Simulation summary

Ra2YMoO6 [Fm-3m, no. 225], (001)-plane biaxial strain: -1.5% / DFT-LDA / DOS within ~0.2 eV of EF: 0.345 states/eV per atom
LiBeZrAu [F-43m] / r2SCAN meta-GGA / directionally averaged lattice thermal conductivity κL at 300 K: 8.827 W/m-K / isotopically pure lattice thermal conductivity κ_pure at 300 K, averaged over x, y and z: 9.125 W/m-K
Hf3C2 [R-3m, no. 166] / HISS+SOC / calculated band-gap energy: 0.00 eV
W2MoC3 [Cm, no. 8] / r2SCAN+SOC / formation energy per atom: -0.21 eV/atom
Ba2IrZnO6 [Fm-3m, no. 225], under 3 GPa pressure / AM05+U (remark: not the ground state) / calculated band-gap energy: 0.00 eV
Cd2MgS2Te [Imm2, no. 44] / PET-OMat-S+D3(BJ) (machine-learned potential) / formation energy per atom: -0.77 eV/atom
Cd3Cu [Pmm2, no. 25], lattice fixed to that of Ag3Cu / r2SCAN meta-GGA (remark: doubtful) / average Fermi velocity: 13.41 10⁵ m/s
Al8N5P3 [P3m1, no. 156] / DFT (PBEsol) / formation energy per atom: -0.85 eV/atom
Ca3AgMg2 [P4/mmm, no. 123], lattice fixed to that of Ca3AgIn2 / DFT (PBEsol) / DOS within ~0.2 eV of EF: 0.813 states/eV per atom / unscreened plasma energy averaged over polarisation directions: 5.061 eV / intraband plasma energy for polarisation parallel to the basal plane: 5.122 eV / free-carrier plasma energy in the c direction: 4.936 eV / ρ0λ averaged over transport directions: 11.91 10⁻¹⁶ Ω m² / basal-plane ρλ: 11.76 10⁻¹⁶ Ω m²
WPt3In2 [P4/mmm, no. 123] / DFT (PBEsol) / DOS within ~0.2 eV of EF: 0.570 states/eV per atom / isotropic shear modulus μ (Hill approximation): 46.66 GPa / polycrystalline Young's modulus (Hill): 129.7 GPa / C11: 260.8 GPa / C12: 164.2 GPa / C13: 163.3 GPa
MoPt [P-6m2] / r2SCAN+SOC / volume per atom: 15.2 Å3/atom
BiTeSe [C2/m, no. 12] / r2SCAN meta-GGA / formation energy per atom: -0.27 eV/atom
La3Ga2 [I4/mmm, no. 139] / r2SCAN meta-GGA / volume per atom: 28.4 Å3/atom
MgYCuAs2 [Cm, no. 8] / MACE-MPA-0 (machine-learned potential) / volume per atom: 20.8 Å3/atom
Nb5Hf [C2/m, no. 12], -1.5% uniaxial deformation along [100] / r2SCAN meta-GGA / volume per atom: 18.6 Å3/atom
C2BiO3 [C2/m, no. 12], (100)-plane biaxial strain: -1.6% / MACE-MPA-0+D3(BJ) (machine-learned potential) (remark: without LO-TO splitting) / highest Γ-point phonon frequency: 1757 cm^-1
Mg2PbI6 [C2/m, no. 12] / rVV10 / calculated lowest direct bandgap: 2.916 eV
NaLaAuP [F-43m] / WC / formation energy per atom: -0.75 eV/atom
Zr3S2Se4 [P-3m1, no. 164], lattice fixed to that of Pt3S2Se4 / optB88-vdW / calculated band-gap energy: 0.00 eV
MgRh6Si4 [P-6m2, no. 187] / r2SCAN meta-GGA / formation energy per atom: -0.85 eV/atom
WTiSe3Te [P3m1, no. 156], (0001)-plane biaxial strain: -3% / rVV10 / minimum optical phonon frequency ω_min at the Γ point (imaginary modes negative): 13.54 cm^-1
TiV2Mo [F-43m, no. 216] / r2SCAN meta-GGA / volume per atom: 14.6 Å3/atom
Zn3CdO8 [R-3, no. 148] / DFT (PBEsol) / polycrystalline P-wave velocity: 6.158 km s⁻¹ / transverse acoustic velocity vT in polycrystalline form: 3.112 km s⁻¹ / Debye characteristic temperature from elastic data: 478.2 K
TaW2Ti [Pm, no. 6] / r2SCAN+SOC / volume per atom: 16.5 Å3/atom